| crystal | symmetry | case | theory | remark | surface energy γ [J/m²] |
|---|---|---|---|---|---|
| Lu2ZrO5(001) slab | Cmcm | 5.4 Å thin film | r²SCAN | - | 1.58 |
| Ti3Nb2Ru5(110) slab | P2/m | 11.2 Å thin film | optB88-vdW | doubtful: it includes the strain energy of another functional's geometry | 2.70 |